- rock-salt scandium arsenide: SCAN mean density of states in a window of roughly ±0.2 eV centred on E_F 0.108 states/eV per atom
- orthorhombic Ru-Rh compound Ru2Rh (Cmcm), -3% biaxial strain in the (100) plane, other dimensions held: rSCAN mean density of states in a window of roughly ±0.2 eV centred on E_F 0.750 states/eV per atom
- hcp tantalum metal: optB88-vdW mean density of states in a window of roughly ±0.2 eV centred on E_F 1.282 states/eV per atom, average Fermi velocity 4.912 10⁵ m/s
- orthorhombic Ta-Ru-Ir-Co compound TaRuIrCo (Pmmm), -1.5% biaxial strain in the (100) plane, other dimensions held: revTPSS mean density of states in a window of roughly ±0.2 eV centred on E_F 0.762 states/eV per atom, average Fermi velocity 4.213 10⁵ m/s
- hexagonal ordered W0.5Mo0.5N (P-6m2), +2.4% shear strain between [1-100] and [0001]: optB88-vdW mean density of states in a window of roughly ±0.2 eV centred on E_F 0.436 states/eV per atom
- tetragonal Zr-Fe compound Zr2Fe (I4/mcm), +1.5% uniaxial strain along [100], other dimensions held: r2SCAN mean density of states in a window of roughly ±0.2 eV centred on E_F 0.909 states/eV per atom, strain energy 2.439 meV per atom, uniaxial stress (tension positive) 2.650 GPa
- Mn2Fe2PdNi3 (Pmmm), -0.75% uniaxial strain along [010]: AM05 mean density of states in a window of roughly ±0.2 eV centred on E_F 1.108 states/eV per atom, spin polarization around the Fermi energy -44.38 %, maximum atom-resolved spin moment 3.216 Bohr magnetons
- rhombohedral GeSb2S4 (R3m), on the lattice of GeSb2Se4: r²SCAN+rVV10 (remark: doubtful) mean density of states in a window of roughly ±0.2 eV centred on E_F 0.075 states/eV per atom
- WTaSe3Te (P3m1), -2.4% biaxial strain in the (0001) plane: rev-vdW-DF2 mean density of states in a window of roughly ±0.2 eV centred on E_F 0.494 states/eV per atom, strain energy 16.75 meV per atom, ⟨σ_∥⟩ (tension positive) -5.002 GPa
- Ag3CuNi2Sn2 (Pm), +4.5% shear strain between [100] and [010]: PBEsol mean density of states in a window of roughly ±0.2 eV centred on E_F 0.442 states/eV per atom, strain energy 1.614 meV per atom, shear stress τ 0.708 GPa
- trigonal Ti-Ta compound TiTa2 (P-3m1): LDA mean density of states in a window of roughly ±0.2 eV centred on E_F 1.612 states/eV per atom
- cubic barium bismuthate (BaBiO3) (Pm-3m): RPBE mean density of states in a window of roughly ±0.2 eV centred on E_F 0.174 states/eV per atom
- orthorhombic Au-Pd-In-Sn compound Au4PdIn2Sn (Pmm2): PBEsol mean density of states in a window of roughly ±0.2 eV centred on E_F 0.315 states/eV per atom
- MoAlN2 (P3m1): PBEsol mean density of states in a window of roughly ±0.2 eV centred on E_F 0.730 states/eV per atom, average Fermi velocity 2.392 10⁵ m/s
- tetragonal barium zirconium niobium oxide Ba2ZrNbO6 (P4/mmm): vdW-DF-C09 mean density of states in a window of roughly ±0.2 eV centred on E_F 0.257 states/eV per atom
- hexagonal MoReS2Se2 (P-6m2): PBEsol mean density of states in a window of roughly ±0.2 eV centred on E_F 0.385 states/eV per atom
- orthorhombic chromium hafnium zirconium nitride Cr2HfZrN4 (Cmmm), -4.5% biaxial strain in the (001) plane, other dimensions held: PBE mean density of states in a window of roughly ±0.2 eV centred on E_F 0.310 states/eV per atom, spin polarization around the Fermi energy -2.10 %, maximum atom-resolved spin moment 2.475 Bohr magnetons, strain energy 89.40 meV per atom, ⟨σ_∥⟩ (tension positive) -32.75 GPa
- orthorhombic W-Ir-Pt compound W2IrPt (Pmm2), -2.25% biaxial strain in the (100) plane, other dimensions held: WC mean density of states in a window of roughly ±0.2 eV centred on E_F 0.475 states/eV per atom, average Fermi velocity 5.312 10⁵ m/s
- orthorhombic Fe-Pt-Ni compound Fe2PtNi (Pmmm), +2.4% uniaxial strain along [010]: PBEsol mean density of states in a window of roughly ±0.2 eV centred on E_F 0.644 states/eV per atom, average Fermi velocity 4.101 10⁵ m/s, spin polarization around the Fermi energy -39.51 %, maximum atom-resolved spin moment 2.684 Bohr magnetons, strain energy 4.365 meV per atom, uniaxial stress (tension positive) 4.947 GPa
- monoclinic gold tin antimonide Au3Sn2Sb2 (Cm): AM05 mean density of states in a window of roughly ±0.2 eV centred on E_F 0.405 states/eV per atom
- Sr2Zr2Bi3Cl3 (Amm2): PBE mean density of states in a window of roughly ±0.2 eV centred on E_F 0.295 states/eV per atom
- rhombohedral ordered Ta0.5Nb0.5C (R-3m), -1.5% uniaxial strain along [1-100]: PBEsol mean density of states in a window of roughly ±0.2 eV centred on E_F 0.332 states/eV per atom, average Fermi velocity 7.566 10⁵ m/s, strain energy 3.970 meV per atom, uniaxial stress (tension positive) -7.691 GPa
- cubic boron phosphide (BP) (Fm-3m): WC mean density of states in a window of roughly ±0.2 eV centred on E_F 0.375 states/eV per atom, average Fermi velocity 10.94 10⁵ m/s, energy relative to zinc blende 1013 meV per atom
- Cu2NiSnS4 (I-42m): PBE mean density of states in a window of roughly ±0.2 eV centred on E_F 0.680 states/eV per atom, spin polarization around the Fermi energy -24.16 %, maximum atom-resolved spin moment 0.581 Bohr magnetons